Simulation summary

- AlGa3PAs3 (space group #25), uniaxial strain ε = -1.5% along [100]: r²SCAN E(ε) − E(0) 2.153 meV/atom, uniaxial stress (tension positive) -2.030 GPa
- Cs2NaScCl6 double perovskite (space group Fm-3m), +2% biaxial strain in the (001) plane: GGA-PBEsol E(ε) − E(0) 3.146 meV/atom, mean in-plane normal stress in the tension-positive convention 0.840 GPa